Relaxed structures from a DFT study of interstitial Ga near the interface of amorphous HfO2 on amorphous InGaZn4O7

They can include metastable forms and reference structures, such as a clean host or a free molecule. Learned potentials proposed many of the starting structures, and made any amorphous part.

A periodic cell (Ga12Hf40In11O157Zn44, charge +3), relaxed in r2SCAN:
264
Lattice="11 0 0 0 11 0 0 0 26.5684" pbc="T T T"
O 4.389 8.653 0.093
O 10.932 7.143 0.527
O 2.917 6.539 0.623
In 1.438 2.565 0.829
O 9.71 9.539 0.82
O 6.792 9.032 0.856
Zn 7.26 7.148 1.051
Zn 0.171 10.807 1.058
O 6.131 5.581 1.323
Zn 2.779 8.458 1.251
Zn 5.908 1.848 1.386
O 5.133 0.045 1.494
O 1.313 4.532 1.479
In 8.007 10.586 1.517
O 1.802 9.982 1.732
Zn 4.36 6.06 1.864
O 10.836 1.634 2.02
Zn 10.037 7.938 2.049
Zn 3.307 0.149 2.112
O 7.784 1.486 2.318
Zn 5.539 9.265 2.387
O 2.581 1.935 2.511
O 5.41 3.246 2.637
Ga 9.277 2.434 2.728
O 8.864 4.195 2.674
Zn 6.891 4.425 2.697
O 4.261 7.913 2.742
O 8.359 7.278 2.782
Zn 1.472 5.257 3.205
O 7.029 10.019 3.547
O 3.449 5.545 3.639
O 0.062 6.547 3.618
Zn 0.943 1.97 3.719
In 3.719 3.283 3.732
O 10.159 9.309 3.789
O 4.006 10.594 3.979
In 9.014 5.74 4.125
Zn 5.794 0.315 4.331
Zn 8.119 8.663 4.327
Ga 3.828 7.234 4.377
O 9.943 1.99 4.496
O 1.722 3.653 4.504
Ga 0.295 8.093 4.543
Zn 10.037 0.051 4.634
O 7.065 4.923 4.656
O 2.176 8.301 4.768
O 1.23 0.374 5.065
O 4.994 2.09 5.054
Ga 2.683 10.155 5.051
Zn 6.312 3.406 5.477
O 8.233 7.27 5.684
O 5.003 7.43 5.755
O 10.018 5.022 5.91
Zn 0.987 4.715 5.986
Zn 9.518 3.107 6.102
Zn 6.511 6.148 6.137
O 8.913 10.566 6.121
O 0.036 8.114 6.393
O 5.991 10.843 6.359
Ga 1.182 1.344 6.665
Zn 5.604 8.98 6.715
Zn 4.654 1.303 6.766
O 7.73 2.47 6.757
O 2.102 6.17 6.842
O 3.064 9.523 6.815
O 5.341 4.578 6.946
Ga 1.871 8.034 6.883
Ga 7.635 0.566 6.96
O 0.408 2.966 6.966
In 9.433 6.607 7.331
O 2.853 1.141 7.438
Zn 10.053 9.644 7.369
Zn 3.728 5.314 7.643
O 0.317 0.134 7.787
O 7.692 5.503 8.009
In 6.617 3.613 8.441
O 6.34 8.277 8.371
O 5.266 1.979 8.49
Ga 2.583 10.42 8.479
O 7.684 0.205 8.747
O 9.43 8.371 8.724
O 1.504 8.761 8.72
Zn 0.697 3.811 8.767
O 10.861 5.644 8.755
O 2.638 4.11 8.994
Zn 1.592 6.726 9.107
Zn 3.356 2.296 9.21
O 3.555 6.741 9.166
Ga 0.235 0.905 9.486
O 4.16 10.183 9.531
Zn 5.719 0.498 9.643
Zn 4.655 8.317 9.551
In 6.771 6.407 9.652
O 10.691 2.576 9.838
In 7.691 9.295 9.835
O 2.025 0.657 9.868
O 5.503 4.761 10.074
O 7.436 3.021 10.409
In 10.934 8.949 10.38
O 10.059 10.859 10.376
Zn 8.287 1.261 10.451
Ga 10.263 5.836 10.519
In 3.564 5.235 10.709
O 8.461 6.058 10.899
O 0.657 7.03 10.884
O 6.094 7.935 10.899
O 4.114 2.011 11.017
O 6.892 10.919 11.102
Zn 5.705 3.124 11.453
O 8.992 8.792 11.487
In 3.312 10.896 11.541
Zn 8.423 4.188 11.667
O 10.446 4.49 11.743
Zn 10.766 2.56 11.831
O 1.563 9.636 11.788
O 2.291 4.461 12.156
O 3.766 6.777 12.196
Zn 2.136 7.86 12.198
O 9.083 1.536 12.328
Zn 9.363 10.573 12.301
Zn 2.781 2.537 12.451
O 4.706 9.668 12.534
Zn 8.31 7.357 12.604
Ga 5.18 7.89 12.676
O 1.032 1.707 12.965
Zn 6.348 10.738 12.973
O 5.127 3.957 13.133
Zn 0.569 5.349 13.153
O 3.744 0.874 13.43
O 6.585 6.956 13.441
O 8.159 4.037 13.559
O 6.531 1.592 13.746
Zn 3.475 5.015 13.71
O 1.38 7.042 13.745
Zn 1 10.816 13.74
Ga 8.278 2.213 13.926
O 9.586 6.577 13.856
O 10.213 9.892 13.878
Zn 6.462 5.017 13.996
O 7.215 9.539 14.242
O 2.954 3.104 14.434
Zn 10.746 8.046 14.373
O 10.906 4.164 14.623
Zn 4.062 10.214 14.619
Hf 4.814 2.19 14.718
O 4.549 8.173 14.69
O 2.171 9.637 14.798
Hf 1.125 2.612 15.017
O 9.358 1.459 15.206
Hf 9.261 5.179 15.339
Hf 2.578 7.665 15.416
Hf 8.765 10.255 15.41
O 3.084 5.706 15.46
O 1.008 0.774 15.607
O 7.263 5.83 15.617
Hf 6.532 7.79 15.562
O 4.741 0.631 16.014
O 5.102 3.735 16.029
O 8.483 8.279 16.114
O 8.173 3.666 16.195
O 0.667 7.834 16.157
O 7.516 0.424 16.505
O 10.289 9.906 16.639
O 1.8 3.272 16.81
Hf 1.339 10.226 16.904
O 5.381 6.56 17.001
O 5.894 9.079 17.015
O 9.79 5.95 17.089
O 2.939 8.775 17.13
Hf 3.354 4.604 17.162
Hf 8.709 2.01 17.26
Hf 6.602 4.688 17.382
Hf 10.148 7.937 17.508
Hf 5.84 0.047 17.665
O 1.947 0.666 18.097
O 10.215 3.456 18.082
Hf 4.474 7.908 18.186
O 10.176 0.965 18.276
O 2.953 6.235 18.299
O 7.25 2.89 18.352
Hf 0.892 2.273 18.515
O 4.88 4.267 18.49
O 0.433 9.278 18.649
O 7.683 5.828 18.73
O 8.775 8.657 18.91
O 7.514 0.34 18.962
O 4.727 9.869 18.969
O 5.089 1.493 19.196
O 2.308 3.81 19.184
Hf 9.565 5.088 19.175
O 0.182 6.7 19.207
Hf 9.336 10.597 19.573
O 5.613 7.387 19.82
Hf 4.175 3.24 20.091
Hf 1.801 5.671 20.064
Hf 7.199 2.01 20.329
Hf 7.649 7.654 20.253
O 8.627 3.648 20.414
Hf 1.115 8.844 20.435
O 0.616 2.011 20.513
Hf 4.363 10.992 20.55
O 2.728 7.564 20.593
O 2.4 10.364 20.575
O 8.972 1.13 20.846
O 10.929 4.656 20.76
O 8.963 6.392 20.933
O 10.862 10.378 21.036
O 5.881 3.436 21.107
O 3.338 1.695 21.184
O 3.531 4.987 21.189
O 8.323 9.523 21.27
O 6.165 0.522 21.424
Hf 9.999 2.752 21.575
Hf 4.671 7.375 21.658
Hf 1.581 0.775 21.845
O 4.715 9.439 21.858
O 6.704 7.957 22.127
O 10.939 7.992 22.051
O 1.381 5.95 22.308
Hf 10.192 5.894 22.459
O 7.82 2.535 22.673
O 5.69 5.892 22.675
Hf 6.604 10.005 22.665
Hf 9.868 9.895 22.822
O 1.673 3.227 22.913
O 10.822 1.145 22.962
Hf 6.506 4.078 22.97
O 1.621 9.726 22.964
Hf 2.896 4.654 23.123
O 10.268 3.944 23.23
O 8.242 5.487 23.436
O 3.541 7.363 23.351
Hf 1.504 7.715 23.465
O 4.582 3.491 23.626
O 8.254 10.883 23.558
O 2.377 1.014 23.77
O 8.813 8.274 23.758
Hf 7.091 7.081 24.077
O 5.678 0.636 24.257
Hf 0.485 2.493 24.49
O 10.933 6.719 24.479
O 6.035 8.91 24.471
Hf 7.737 1.529 24.614
O 10.764 9.69 24.701
O 2.437 5.718 24.827
Hf 4.034 1.91 24.862
Zn 9.093 4.163 24.914
Hf 1.809 10.461 24.945
O 7.137 3.585 24.973
O 9.514 2.108 25.125
O 5.585 6.147 25.275
O 2.107 8.452 25.302
Hf 3.906 7.198 25.415
O 2.339 2.958 25.556
Hf 9.824 8.118 25.595
O 3.609 0.048 25.79
O 10.941 4.122 25.776
O 8.169 7.016 25.902
Hf 5.538 10.233 26.001
O 0.812 0.882 26.065
Zn 5.868 4.428 26.247
O 7.23 0.472 26.319
O 5.02 2.674 26.417
Hf 1.064 5.668 26.37

A periodic cell (Ga12Hf40In11O157Zn44, charge +2, net moment 1 μB), relaxed in r2SCAN:
264
Lattice="11 0 0 0 11 0 0 0 26.5684" pbc="T T T"
O 4.382 8.572 0.102
O 10.973 7.062 0.53
O 2.947 6.417 0.632
In 1.484 2.451 0.849
O 6.777 8.902 0.887
O 9.723 9.428 0.874
Zn 7.287 7.036 1.032
Zn 0.165 10.721 1.04
O 6.159 5.476 1.329
Zn 2.818 8.319 1.338
Zn 5.863 1.746 1.44
O 1.278 4.417 1.461
In 7.988 10.461 1.525
O 5.152 10.924 1.502
O 1.825 9.885 1.601
Zn 4.386 5.925 1.922
O 10.85 1.489 2.046
Zn 10.233 7.885 2.13
Zn 3.321 10.989 2.166
O 7.748 1.351 2.329
Zn 5.519 9.132 2.44
O 2.619 1.79 2.492
O 8.876 3.988 2.586
O 5.388 3.16 2.663
Zn 6.898 4.292 2.693
O 8.48 7.102 2.716
Ga 9.271 2.227 2.769
O 4.245 7.762 2.789
Zn 1.492 5.107 3.195
O 7.059 9.871 3.546
O 3.429 5.379 3.626
Zn 0.971 1.725 3.706
O 0.146 6.472 3.656
In 3.714 3.113 3.799
O 10.211 9.11 3.919
In 9.14 5.526 3.951
O 4.026 10.521 4.018
Zn 8.204 8.46 4.129
Zn 5.838 0.169 4.399
O 1.671 3.443 4.445
Ga 3.651 7.083 4.433
O 9.87 1.778 4.552
O 7.167 4.848 4.626
O 2.204 8.315 4.668
Ga 0.412 7.934 4.767
Zn 10.04 10.846 4.768
O 1.245 0.245 5.132
O 5.032 1.971 5.105
Ga 2.761 10.026 5.185
Zn 6.347 3.319 5.46
O 4.916 7.235 5.733
O 9.958 5.007 5.826
O 7.986 7.47 5.831
Zn 0.969 4.622 5.872
Zn 6.461 6.053 6.043
Zn 9.543 3.073 6.084
O 8.988 10.329 6.399
O 6.284 10.828 6.36
O 2.122 5.994 6.493
Ga 1.181 1.39 6.62
O 10.924 8.009 6.558
Zn 7.151 9.035 6.655
Zn 4.707 1.086 6.808
O 7.791 2.523 6.793
O 0.387 3.005 6.941
O 5.328 4.488 6.863
O 3.347 9.692 6.929
Ga 7.808 0.675 7.061
In 9.371 6.558 7.271
Zn 4.508 8.177 7.342
O 2.827 1.218 7.427
Zn 3.618 5.17 7.36
Ga 10.4 9.579 7.55
O 0.041 0.377 7.723
Zn 1.548 7.284 7.901
O 7.62 5.549 7.969
O 6.308 8.352 8.289
In 6.547 3.682 8.445
O 5.236 1.99 8.49
Ga 2.597 10.49 8.49
O 10.87 5.822 8.65
Zn 0.658 3.989 8.686
O 1.177 9.17 8.671
O 7.7 0.355 8.848
O 3.482 7.075 8.766
O 9.375 8.568 8.756
O 2.616 4.203 8.912
Zn 3.317 2.382 9.166
Ga 0.199 1.059 9.466
In 6.757 6.554 9.598
Zn 5.701 0.578 9.699
O 4.109 10.273 9.666
O 1.989 0.79 9.829
O 10.682 2.744 9.806
In 7.723 9.46 9.944
O 5.36 4.994 10.023
Zn 4.47 8.405 9.991
O 10.077 0.018 10.431
O 7.349 3.225 10.441
In 3.327 5.574 10.421
Ga 10.359 6.032 10.427
Zn 8.219 1.462 10.514
In 10.964 9.105 10.502
O 8.512 6.222 10.811
O 6.238 8.136 10.894
O 4.038 2.192 11.022
O 0.649 7.213 10.972
O 6.877 0.091 11.176
Zn 5.56 3.431 11.387
In 3.302 0.097 11.574
Zn 8.462 4.381 11.619
O 3.793 7.337 11.624
O 9.022 8.965 11.576
O 10.487 4.665 11.678
Zn 10.758 2.724 11.786
O 1.554 9.88 11.93
O 2.411 4.769 12.147
Zn 2.081 8.035 12.182
O 9.082 1.707 12.338
Zn 9.425 10.767 12.338
Zn 2.726 2.773 12.398
Zn 8.339 7.439 12.548
O 4.735 9.842 12.611
Ga 5.206 8.055 12.692
O 1.02 1.888 12.947
Zn 6.39 10.871 13.037
Zn 0.58 5.501 13.096
O 5.134 4.05 13.198
O 6.594 7.04 13.388
O 3.71 1.011 13.461
O 8.2 4.176 13.529
O 1.453 7.155 13.741
Zn 1.05 10.914 13.73
Zn 3.48 5.025 13.805
O 6.56 1.691 13.856
Ga 8.289 2.36 13.941
O 9.603 6.69 13.851
O 10.231 10.007 13.913
Zn 6.496 5.121 13.961
Zn 10.77 8.15 14.347
O 7.186 9.603 14.295
O 2.912 3.204 14.419
O 10.925 4.292 14.601
O 4.538 8.146 14.612
Zn 4.07 10.318 14.604
Hf 4.799 2.264 14.717
O 2.214 9.729 14.86
Hf 1.087 2.695 15.007
O 9.376 1.562 15.202
Hf 9.274 5.281 15.319
Hf 2.597 7.728 15.421
Hf 8.773 10.315 15.419
O 3.061 5.765 15.517
Hf 6.549 7.855 15.546
O 1.002 0.841 15.59
O 7.264 5.902 15.603
O 4.759 0.689 16.014
O 5.053 3.791 16.063
O 0.665 7.917 16.133
O 8.496 8.332 16.113
O 8.181 3.747 16.176
O 7.551 0.477 16.538
O 10.279 9.973 16.67
O 1.795 3.311 16.813
Hf 1.339 10.271 16.883
O 5.391 6.597 17.002
O 5.873 9.121 16.985
O 9.805 6.003 17.096
Hf 8.74 2.088 17.232
Hf 3.346 4.635 17.203
O 2.94 8.789 17.155
Hf 6.595 4.722 17.37
Hf 10.162 7.982 17.507
Hf 5.85 0.082 17.668
O 1.95 0.699 18.089
O 10.232 3.502 18.055
Hf 4.485 7.927 18.191
O 10.158 1.015 18.299
O 7.241 2.882 18.32
O 2.978 6.262 18.365
Hf 0.891 2.295 18.521
O 4.892 4.293 18.518
O 0.448 9.304 18.641
O 7.683 5.824 18.725
O 8.784 8.652 18.916
O 7.484 0.291 19.003
O 4.74 9.884 18.968
O 5.094 1.497 19.204
O 2.315 3.819 19.192
Hf 9.567 5.108 19.179
O 0.206 6.731 19.236
Hf 9.334 10.602 19.57
O 5.618 7.399 19.83
Hf 4.188 3.234 20.095
Hf 1.8 5.667 20.106
Hf 7.199 1.989 20.318
Hf 7.656 7.663 20.274
O 8.637 3.623 20.385
Hf 1.101 8.826 20.431
O 0.615 2 20.516
O 2.4 10.348 20.591
Hf 4.365 10.977 20.563
O 2.704 7.549 20.685
O 10.925 4.65 20.753
O 8.965 1.111 20.851
O 8.955 6.378 20.94
O 10.854 10.35 21.042
O 5.891 3.412 21.114
O 3.34 1.686 21.183
O 3.544 4.965 21.21
O 8.327 9.5 21.276
O 6.161 0.513 21.438
Hf 9.991 2.732 21.576
Hf 4.683 7.342 21.674
Hf 1.581 0.764 21.856
O 4.715 9.417 21.866
O 10.947 7.944 22.044
O 6.707 7.94 22.144
O 1.384 5.88 22.323
Hf 10.186 5.872 22.479
O 7.839 2.509 22.676
O 5.723 5.857 22.669
Hf 6.599 9.992 22.682
Hf 9.89 9.844 22.845
O 1.675 3.143 22.909
O 10.82 1.111 22.965
Hf 6.517 4.037 22.984
O 1.581 9.684 22.98
Hf 2.894 4.577 23.13
O 10.275 3.912 23.222
O 8.25 5.439 23.44
O 3.572 7.304 23.371
Hf 1.538 7.663 23.441
O 4.591 3.438 23.636
O 8.271 10.843 23.556
O 2.396 0.939 23.778
O 8.844 8.212 23.761
Hf 7.101 7.043 24.08
O 5.693 0.575 24.249
Hf 0.482 2.437 24.506
O 10.959 6.677 24.467
O 6.059 8.862 24.483
Hf 7.74 1.466 24.636
O 10.753 9.657 24.747
O 2.453 5.637 24.824
Hf 4.047 1.841 24.866
Zn 9.094 4.115 24.91
O 7.147 3.526 24.981
Hf 1.818 10.39 24.97
O 9.515 2.053 25.134
O 5.607 6.084 25.277
O 2.119 8.377 25.28
Hf 3.909 7.112 25.441
O 2.349 2.899 25.559
Hf 9.854 8.047 25.616
O 10.935 4.077 25.741
O 3.629 10.984 25.787
O 8.2 6.941 25.891
Hf 5.537 10.15 26.028
O 0.815 0.835 26.063
O 7.263 0.346 26.302
Zn 5.878 4.349 26.257
O 5.047 2.579 26.425
Hf 1.087 5.578 26.373

A periodic cell (Ga12Hf40In11O157Zn44, charge +3), relaxed in HSE06:
264
Lattice="11 0 0 0 11 0 0 0 26.5684" pbc="T T T"
O 4.389 8.582 0.053
O 2.934 6.434 0.581
O 10.968 7.085 0.555
In 1.517 2.476 0.812
O 6.779 8.905 0.88
O 9.71 9.46 0.899
Zn 7.292 7.035 1.03
Zn 0.157 10.759 1.008
Zn 2.787 8.358 1.233
O 6.147 5.482 1.335
Zn 5.87 1.744 1.418
O 1.29 4.43 1.414
In 7.966 10.466 1.516
O 5.145 10.924 1.507
O 1.811 9.917 1.577
Zn 4.364 5.962 1.863
O 10.87 1.53 2.018
Zn 10.189 7.915 2.142
Zn 3.31 0.001 2.161
O 7.775 1.339 2.318
Zn 5.519 9.136 2.409
O 2.624 1.819 2.466
O 8.86 3.989 2.596
Ga 9.284 2.232 2.737
O 5.423 3.115 2.711
Zn 6.882 4.305 2.692
O 4.205 7.798 2.717
O 8.466 7.111 2.776
Zn 1.491 5.096 3.152
O 3.424 5.389 3.574
O 7.028 9.864 3.559
Zn 0.972 1.754 3.682
O 0.133 6.406 3.722
In 3.717 3.115 3.767
In 9.126 5.509 3.949
O 10.203 9.08 3.953
O 3.965 10.531 4.043
Zn 8.184 8.482 4.204
Ga 3.624 7.109 4.329
Zn 5.783 0.13 4.415
O 1.695 3.452 4.435
O 9.887 1.795 4.518
O 7.15 4.839 4.638
O 2.162 8.293 4.652
Ga 0.382 7.888 4.798
Zn 10.075 10.855 4.771
O 1.224 0.264 5.126
O 5.004 1.972 5.119
Ga 2.7 10.008 5.186
Zn 6.345 3.294 5.458
O 4.859 7.258 5.644
Zn 0.905 4.61 5.839
O 9.888 4.997 5.843
O 7.861 7.51 5.91
Zn 6.372 6.044 6.002
Zn 9.508 3.039 6.073
O 9.04 10.378 6.377
O 6.23 10.774 6.396
O 2.063 5.934 6.537
Ga 1.165 1.37 6.635
O 10.861 7.972 6.579
Zn 6.772 8.911 6.726
Zn 4.688 1.122 6.822
O 7.763 2.452 6.783
O 0.363 2.983 6.929
O 5.297 4.489 6.872
O 3.199 9.614 6.934
Ga 7.791 0.594 7.051
In 9.291 6.563 7.271
Zn 4.152 7.938 7.279
O 2.811 1.179 7.436
Zn 3.534 5.047 7.372
Ga 10.337 9.553 7.574
O 0.056 0.345 7.741
O 7.626 5.502 8.023
Zn 1.396 7.174 7.993
O 5.922 8.085 8.253
In 6.515 3.686 8.447
O 5.24 1.986 8.507
Ga 2.551 10.452 8.5
O 10.821 5.813 8.647
Zn 0.623 3.967 8.684
O 9.232 8.524 8.697
O 1.081 9.156 8.704
O 7.669 0.29 8.843
O 3.282 7.024 8.823
O 2.59 4.14 8.942
Zn 3.303 2.325 9.196
Ga 0.186 1.03 9.468
In 6.767 6.551 9.604
O 4.102 10.277 9.648
Zn 5.736 0.516 9.664
O 1.967 0.744 9.844
O 10.672 2.708 9.813
Zn 4.588 8.413 9.887
O 5.357 5.002 10.009
In 7.894 9.514 10.073
O 7.339 3.236 10.423
In 3.331 5.568 10.414
Ga 10.361 6.053 10.433
O 10.059 10.975 10.421
Zn 8.212 1.493 10.54
In 0.087 9.135 10.6
O 8.525 6.222 10.815
O 6.384 8.197 10.844
O 0.689 7.198 10.947
O 4.04 2.167 11.035
O 6.927 0.111 11.195
Zn 5.552 3.429 11.387
In 3.356 0.085 11.583
Zn 8.482 4.38 11.606
O 3.908 7.359 11.555
O 9.171 8.945 11.643
O 10.51 4.668 11.652
Zn 10.781 2.734 11.8
O 1.638 9.85 11.95
O 2.45 4.78 12.131
Zn 2.184 7.983 12.16
O 9.105 1.721 12.345
Zn 2.744 2.775 12.412
Zn 9.497 10.799 12.391
Zn 8.387 7.423 12.559
O 4.8 9.86 12.588
Ga 5.257 8.084 12.677
O 1.042 1.883 12.95
Zn 0.552 5.529 13.112
Zn 6.427 10.9 13.064
O 5.152 4.061 13.193
O 6.63 7.063 13.366
O 3.736 0.997 13.47
O 8.213 4.182 13.509
O 1.505 7.165 13.718
Zn 3.491 5.021 13.81
O 9.675 6.677 13.839
Zn 1.107 10.93 13.774
O 6.581 1.716 13.864
Ga 8.306 2.378 13.958
Zn 6.517 5.135 13.951
O 10.287 10.027 13.952
O 7.25 9.629 14.305
O 2.93 3.199 14.414
Zn 10.814 8.158 14.357
O 10.931 4.279 14.592
O 4.575 8.165 14.587
Zn 4.103 10.32 14.624
Hf 4.816 2.276 14.726
O 2.247 9.738 14.88
Hf 1.105 2.698 15.019
O 9.39 1.568 15.207
Hf 9.287 5.282 15.319
Hf 2.631 7.733 15.415
O 3.081 5.773 15.519
Hf 6.591 7.879 15.547
Hf 8.827 10.312 15.467
O 1.027 0.854 15.619
O 7.286 5.919 15.585
O 4.797 0.703 16.015
O 5.063 3.806 16.059
O 0.705 7.897 16.123
O 8.541 8.332 16.112
O 8.181 3.752 16.153
O 7.598 0.469 16.574
O 10.334 9.954 16.718
O 1.809 3.321 16.81
Hf 1.387 10.265 16.907
O 5.423 6.618 16.989
O 5.912 9.132 16.991
O 9.813 5.999 17.08
O 2.995 8.793 17.132
Hf 8.761 2.11 17.233
Hf 3.352 4.654 17.213
Hf 6.605 4.737 17.361
Hf 10.231 7.957 17.536
Hf 5.874 0.094 17.678
O 10.243 3.502 18.037
O 1.963 0.705 18.109
Hf 4.524 7.944 18.183
O 10.155 1.02 18.312
O 7.257 2.894 18.308
O 3 6.283 18.378
Hf 0.898 2.298 18.518
O 4.905 4.312 18.506
O 0.586 9.223 18.64
O 7.699 5.84 18.712
O 8.848 8.656 18.931
O 7.471 0.294 19.034
O 4.747 9.908 18.964
O 5.118 1.516 19.208
O 2.325 3.839 19.172
Hf 9.573 5.106 19.171
O 0.188 6.662 19.191
Hf 9.313 10.623 19.591
O 5.636 7.419 19.834
Hf 4.198 3.26 20.086
Hf 1.799 5.679 20.101
Hf 7.198 2.011 20.321
Hf 7.679 7.67 20.262
O 8.645 3.625 20.378
O 0.608 2.022 20.508
Hf 1.147 8.886 20.481
Hf 4.391 0.01 20.566
O 2.694 7.546 20.724
O 2.43 10.393 20.65
O 10.919 4.656 20.76
O 8.957 1.129 20.865
O 8.959 6.374 20.93
O 10.846 10.367 21.03
O 5.899 3.442 21.107
O 3.358 1.723 21.161
O 3.515 4.932 21.228
O 8.331 9.513 21.277
O 6.167 0.541 21.457
Hf 9.988 2.744 21.574
Hf 4.703 7.37 21.68
O 4.76 9.431 21.844
Hf 1.597 0.837 21.869
O 10.958 7.928 22.038
O 6.736 7.937 22.137
O 1.378 5.859 22.331
Hf 10.184 5.877 22.463
O 7.831 2.533 22.681
O 5.714 5.883 22.687
Hf 6.642 9.991 22.656
O 1.637 3.067 22.875
Hf 9.932 9.858 22.863
O 10.828 1.107 22.984
Hf 6.503 4.058 22.98
O 1.498 9.678 22.977
Hf 2.846 4.519 23.122
O 10.267 3.921 23.223
O 8.249 5.458 23.436
O 3.585 7.384 23.369
Hf 1.545 7.644 23.436
O 4.575 3.449 23.628
O 8.292 10.856 23.553
O 2.49 0.886 23.74
O 8.867 8.233 23.773
Hf 7.12 7.066 24.084
O 5.7 0.607 24.268
Hf 0.429 2.46 24.518
O 10.969 6.696 24.487
O 6.096 8.895 24.462
Hf 7.73 1.475 24.618
O 2.444 5.668 24.774
O 10.746 9.696 24.79
Hf 4.056 1.842 24.863
Zn 9.069 4.142 24.905
Hf 1.823 10.403 24.948
O 7.126 3.535 24.969
O 9.491 2.083 25.156
O 5.624 6.113 25.285
O 2.11 8.395 25.273
Hf 3.918 7.12 25.402
O 2.331 2.925 25.497
Hf 9.863 8.071 25.626
O 10.918 4.112 25.731
O 3.63 0.003 25.8
O 8.216 6.956 25.898
O 0.83 0.872 26.037
Hf 5.54 10.165 26.011
Zn 5.868 4.363 26.242
O 7.249 0.368 26.306
Hf 1.073 5.616 26.336
O 5.012 2.611 26.444
